Calculated properties

r2SCAN+rVV10 predicts that a parallel bilayer of CdBr2 on InSe with its upper layer shifted 1/6 of the cell's long diagonal from AbbA AbC stacking (sites lettered from the bottom, anions in capitals, strained to a common lattice, AbbA BcA is at 1/3) (remark: not checked against measurements) has an E − E(AbbA BcA) of 45.12 meV per unit cell, an interlayer separation measured between the facing planes of atoms of 3.585 angstrom and a change in electrostatic potential from the bottom vacuum to the top vacuum of 38.6 mV.
DD-RSH-CAM gives a substitutional As impurity at the Mg site in MgO (remark: the host's gap may be too wide) a (3+/1+) thermodynamic transition level above the valence band edge of 4.31 eV, a (3+/1+) thermodynamic transition level below the conduction band edge of 4.21 eV, a (1+/0) thermodynamic transition level above the valence band edge of 6.57 eV and a (1+/0) thermodynamic transition level below the conduction band edge of 1.95 eV.
transition-state theory on r2SCAN+rVV10 predicts that the reaction Ru(EtCp)2 → C14H17Ru* + H* (by C-H scission; Ru(EtCp)2 = bis(ethylcyclopentadienyl)ruthenium) at a full inhibitor layer of trichloro(propyl)silane (bound by Si(nPr)Cl3 → SiC3H7Cl* + 2 Cl*; 1.3 per nm²), less one molecule per cell, on bare (0001) face of ruthenium (1.57 nm² supercell, gas pressure 10 Pa) (remark: not checked against measurements; assumes that the H is carried off; with estimated vibrations) has a log10 of the net rate per site in s⁻¹ at 150 °C, ignoring competing reactions of 4.2, a log10 of the net rate per site in s⁻¹ at 250 °C, ignoring competing reactions of 4.1 and a log10 of the net rate per site in s⁻¹ at 350 °C, ignoring competing reactions of 4.1.
LAK on r2SCAN geometries predicts that an In atom (bonded to 6 O; 3.65 Å from the defect) at an O vacancy holding one H (charge +1; as H on metal; the missing O was bonded to 4 In; nearest metals In at 2.0 Å, In at 2.3 Å, In at 2.6 Å, In at 2.7 Å and Ga at 3.4 Å) in non-crystalline In–Ga–Zn oxide with [In]:[Ga]:[Zn] = 10:1:1 (remark: such values missed their lab check, which had only other elements; a learned potential made the glass; the sign means little, as η is near 1) has a C_Q (e²qQ/h) of ¹¹⁵In of -252 MHz.
HSE06 on r2SCAN geometries predicts that an O atom (bonded to 2 In and 1 Ga; to 2 In, 1 Ga and 1 Zn without the defect; 2.77 Å from the defect) at interstitial H (charge +1; as a hydroxyl; nearest metals Ga at 2.5 Å, In at 2.6 Å, In at 2.7 Å, In at 2.9 Å and Ga at 2.9 Å) in amorphous InGaZnO4 (remark: such values missed their lab check; a learned potential made the glass; includes a lasting rearrangement of the glass) has an oxygen-17 quadrupolar coupling C_Q of 4.70 MHz.
rev-vdW-DF2 predicts that the reaction HF* → F* + H* on Ir(111) (remark: this method missed its lab check) has an activation barrier relative to the adsorbed reactant of 0.50 eV and an apparent activation barrier, referenced to the gas-phase reactant of 0.34 eV.
r2SCAN+rVV10 gives silicon (100) surface, initially bare with p(2×2) buckled dimers, with 1.7 × 10¹⁴ F atoms/cm² adsorbed (1.18 nm² slab cell) an initial mean Bader charge of surface Si later bonded to 1 added F of -0.01 e, a ⟨q_Bader⟩ after modification, surface Si coordinated by 1 added F of 0.87 e, an initial mean bond distance to back-bonded Si neighbors, intact bonds, for surface Si that takes up 1 added F of 2.352 angstrom and a mean Si–Si back-bond length after modification, intact back bonds of surface Si bonded to 1 added F of 2.376 angstrom.
transition-state theory on r2SCAN+rVV10 gives the reaction N-H* + SiHCl3 → N-SiCl3* + H2 (first ligand exchange) on (0001)-oriented beta-Si3N4 with surface concentrations of 6.0 NH2/nm2 and 6.0 NH/nm2 (A_cell = 1.50 nm²) (remark: this method missed its lab check on barriers) a log10 of the number of barrier crossings per second per free site from the gas at 1 Torr and 100 °C of -7.7, a log10 of the number of barrier crossings per second per free site from the gas at 1 Torr and 200 °C of -6.0, a log10 of the number of barrier crossings per second per free site from the gas at 1 Torr and 300 °C of -4.9, a log10 of the number of barrier crossings per second per free site from the gas at 1 Torr and 400 °C of -4.1, a decadic logarithm of the unimolecular rate constant (s⁻¹) for reaction of the adsorbed complex at 100 °C of -3.8 and a decadic logarithm of the unimolecular rate constant (s⁻¹) for reaction of the adsorbed complex at 200 °C of -0.5.
r2SCAN-D4//ωB97X-D3(BJ) predicts that the gas-phase ion-pair formation e⁻ + GaH2(NMe3) → GaH2⁻ + NMe3⁺ + e⁻ (remark: not checked against measurements) has a 0 K thermochemical threshold energy of 7.34 eV.
r2SCAN ΔSCF on r2SCAN+rVV10 geometries gives a surface Hf atom (bonded to 6 O, and to N of the adsorbate; 3.2 Å below the adsorbate-free surface's top heavy atom) beside intact adsorbed NH3 on amorphous HfO2 with 6.7 OH per nm² (coverage 0.84 per nm²) (remark: its lab check passed, but had no case like this; one small patch, and a learned potential made the glass; its calibration, in a metal, may not carry over; less sure for a transition metal in a compound) a binding energy E_b of the hafnium 4f7/2 level with respect to the vacuum level of the surface without adsorbates (calibrated to one measured line) of 20.77 eV.
PBEsol on rescaled r2SCAN geometries predicts that cleavage through a sheet of W on Al sites in the (111) plane of Al [Fm-3m] (3.63 W per nm² or 1 per 4 primitive cells of the plane, neutral cell, cut between atomic planes 2.30 Å apart) (remark: not checked against measurements) has a rigid ΔW_sep per W atom (doped minus pure crystal) of 0.92 eV, a rigid-block cohesive strength estimated at the separation of maximum traction in r2SCAN of 16.0 GPa and a relative shift of the maximum traction from the pure-crystal value, estimated at the opening of maximum traction in r2SCAN of 32.0 %.
DFT-r2SCAN gives a Zn atom (bonded to 4 O; to 5 O without the defect; 3.23 Å from the defect) at an O vacancy holding one H (charge -1; as H on metal; the missing O was bonded to 3 Ga; nearest metals Ga at 1.8 Å, Ga at 2.0 Å, Ga at 2.3 Å, In at 2.8 Å and Ga at 2.9 Å) in non-crystalline In–Ga–Zn oxide with [In]:[Ga]:[Zn] = 1:4:1 (remark: not checked against measurements; a learned potential made the glass; metals trap two of the electrons, and in HSE06 such forms are almost never as stable as charge +1; includes a lasting rearrangement of the glass; without the cell's charged background, about 0.2 eV higher per unit of positive charge; with the core hole its sign may differ) an initial-state chemical shift of the Zn 1s binding energy from its mean in the defect-free film of 0.37 eV and an initial-state Zn 1s core-level binding energy shift relative to the same atom in the defect-free structure of 0.29 eV.
DD-RSH-CAM predicts that an interstitial Ar atom in GaN has an Ar–Ga nearest-neighbour bond length for charge +2 of 2.31 angstrom, an Ar–N nearest-neighbour bond length for charge +1 of 2.12 angstrom and an Ar–Ga nearest-neighbour bond length for charge 0 of 2.14 angstrom.
HSE06-D3(BJ)//r2SCAN+rVV10 predicts that the reaction O-H* + O-Sn(NMe2)3* → (O)2Sn(NMe2)2* + HNMe2 (later ligand exchange; following O-H* + Sn(NMe2)4 → O-Sn(NMe2)3* + HNMe2; the grafted Sn is bonded to one O and one OH of the surface) on hydroxylated (010) surface of β-Ga2O3 with terminal and bridging OH densities of 5.8 and 5.8 nm⁻², respectively (in-plane supercell area 1.37 nm²) (remark: r2SCAN+rVV10 missed its lab check on barriers; a higher saddle may lie on the way) has a reaction barrier referenced to the starting point of the path of 0.26 eV, a reverse reaction barrier relative to the adsorbed product state of 0.40 eV and an overall activation energy, largest rise from any state to a later one, with desorption included of 1.52 eV.
harmonic transition-state theory on r2SCAN+rVV10//rev-vdW-DF2 gives the reaction MoOCl4* + B* → MoOCl3* + BCl* on Mo(110) (remark: the same calculation in rev-vdW-DF2 missed its lab check on barriers; the barrier may be far too high, as the path may not begin at the reactant's lowest pose) a common logarithm of the rate constant of the forward reaction in s⁻¹ per site, at 200 °C and unit coverages of 3.2, a common logarithm of the rate constant of the forward reaction in s⁻¹ per site, at 300 °C and unit coverages of 4.9, a common logarithm of the rate constant of the forward reaction in s⁻¹ per site, at 400 °C and unit coverages of 6.1 and a log10 k_b (s⁻¹ per site, unit coverages) at 300 °C of 2.2.
harmonic transition-state theory on optB88-vdW//rev-vdW-DF2 predicts that surface decomposition of CH3CH2CH2* to CH3CHCH2* + H* on the Si termination of TaSi2(10-12) (remark: the same calculation in rev-vdW-DF2 missed its lab check on barriers) has a log10 k_fwd (s⁻¹) at 200 °C of 1.8, a log10 k_fwd (s⁻¹) at 300 °C of 3.7, a log10 k_fwd (s⁻¹) at 400 °C of 5.0 and a log10 k_b (s⁻¹ per site, unit coverages) at 300 °C of 6.1.